* α-alumina, La_Al–C_Al, charge -2, spin 1/2, about C1 symmetry, nucleus: O with 3 Al at 1.77 to 1.83 Å, 2.43 Å from the atom with the most spin: HSE06 a_iso(¹⁷O) -50.2 MHz, anisotropic part b of the ¹⁷O hyperfine interaction (A∥ = a_iso + 2b) -9.44 MHz, eQV_zz/h at the ¹⁷O nucleus 3.52 MHz, asymmetry parameter η 0.63, Voronoi spin population of the atom 0.058 electrons, atomic s spin population ρs (PAW sphere) 0.006 electrons
* baddeleyite-type hafnium oxide, Ca_Hf defect, charge -1, spin 1/2, about C1 symmetry, nucleus: O with 3 Hf at 2.04 to 2.19 Å, 2.74 Å from the atom with the most spin: r2SCAN on HSE06 geometries (remark: this charge is never the stable one; in a test radical the isotropic part was over 25% off the all-electron value) a_iso(¹⁷O) -11.9 MHz, anisotropic part b of the ¹⁷O hyperfine interaction (A∥ = a_iso + 2b) -9.94 MHz